DFT (PBEsol) predicts that MgZn$_{2}$O$_{3}$ (#156) has a bulk modulus B$_{0}$ of 136 GPa.

PBEsol+U+D3(BJ) gives double perovskite Cs$_{2}$NaTbCl$_{6}$ a bulk modulus B$_{0}$ of 25 GPa.

PET-OMat-S (machine-learned potential) gives CaPt$_{2}$ZnSn (#129) a bulk modulus B$_{0}$ of 88 GPa.

DFT (PBEsol) gives Ba$_{2}$HgMoO$_{6}$ (#225) a bulk modulus B$_{0}$ of 127 GPa.

PET-OMat-S (machine-learned potential) gives Ru$_{2}$Co$_{2}$Cu (#107) a bulk modulus B$_{0}$ of 198 GPa.

PET-OMat-S (machine-learned potential) predicts that ZnMg$_{5}$Se$_{4}$Te$_{2}$ (#156) has a bulk modulus B$_{0}$ of 41 GPa.

DFT (PBEsol) predicts that K2TeO4 (I4/mmm) has a bulk modulus B$_{0}$ of 71 GPa.

PET-MAD-S 1.6 (machine-learned potential) predicts that Sn$_{4}$Si$_{7}$C (#156) has a bulk modulus B$_{0}$ of 69 GPa.

SevenNet-0 (machine-learned potential) predicts that TaRu$_{7}$ (#225) has a bulk modulus B$_{0}$ of 271 GPa.

DFT (PBEsol) predicts that InSbS$_{3}$Se (#1) (remark: doubtful: it relaxed to a cell whose proportions differ from the given one's by over 8%) has a bulk modulus B$_{0}$ of 15 GPa.

DFT (PBEsol) gives InSbS$_{2}$ (#123) a bulk modulus B$_{0}$ of 67 GPa.

MACE-MPA-0 (machine-learned potential) predicts that Ba$_{4}$PtAu (#12) has a bulk modulus B$_{0}$ of 10 GPa.

GFN1-xTB (tight binding) gives Ga4As3Sb (P-4m2) a bulk modulus B$_{0}$ of 57 GPa.

SOGGA gives Bi$_{2}$S$_{3}$ (bismuth sulfide) (#11) a bulk modulus B$_{0}$ of 23 GPa. When Bi2S3 (Pnma) is measured, the bulk modulus is 36.6 GPa.

HSE06 hybrid DFT predicts that ordered Cs$_{0.5}$Na$_{0.5}$MgSb$_{0.75}$As$_{0.25}$ (#107) has a bulk modulus B$_{0}$ of 18 GPa.

HSE06 hybrid DFT gives SrLi$_{2}$Ag (#63) a bulk modulus B$_{0}$ of 19 GPa.

PET-MAD-S 1.6 (machine-learned potential) gives Na$_{2}$LaYSe$_{4}$ (#10) a bulk modulus B$_{0}$ of 37 GPa.

PET-OMat-S (machine-learned potential) predicts that ZnY2GeN4 (I-42m) has a bulk modulus B$_{0}$ of 112 GPa.

DFT (PBEsol) predicts that YAg$_{2}$Si$_{2}$ (#139) has a bulk modulus B$_{0}$ of 113 GPa.

DFT (PBEsol) gives CsGaBr$_{6}$ (#1) a bulk modulus B$_{0}$ of 5 GPa.

r2SCAN meta-GGA predicts that PdCu$_{2}$Al (#123) has a bulk modulus B$_{0}$ of 161 GPa.

r2SCAN meta-GGA predicts that Sc$_{3}$FeN (#221) has a bulk modulus B$_{0}$ of 110 GPa.

r2SCAN meta-GGA gives Ti$_{2}$GaC (#160) a bulk modulus B$_{0}$ of 148 GPa.

r2SCAN meta-GGA predicts that Ti$_{3}$NbRu$_{3}$Co (#99) has a bulk modulus B$_{0}$ of 217 GPa.

DFT-LDA gives LiTiRhGe (F-43m) a bulk modulus B$_{0}$ of 168 GPa.

PET-OMAD-S+D3(BJ) (machine-learned potential) gives ordered Ba$_{0.5}$Ca$_{0.5}$Se$_{0.5}$Te$_{0.5}$ (#8) a bulk modulus B$_{0}$ of 43 GPa.

PET-OMat-S (machine-learned potential) gives TiNi$_{5}$As (#123) a bulk modulus B$_{0}$ of 171 GPa.

r2SCAN meta-GGA predicts that K$_{5}$CuO$_{2}$Te (#123) has a bulk modulus B$_{0}$ of 25 GPa.

HSE06 hybrid DFT gives Rh$_{4}$NiSi$_{2}$ (#166) a bulk modulus B$_{0}$ of 245 GPa.

EAM (force field) predicts that TaPd (#129) (remark: doubtful: it relaxed to a cell whose proportions differ from the given one's by over 8%) has a bulk modulus B$_{0}$ of 168 GPa.

DFT (PBEsol) gives NbCoCu$_{4}$ (#216) (on the lattice of NbIrCu4) a bulk modulus B$_{0}$ of 166 GPa.

PET-OMat-S (machine-learned potential) predicts that TiNb$_{2}$Ge$_{2}$ (#127) has a bulk modulus B$_{0}$ of 165 GPa.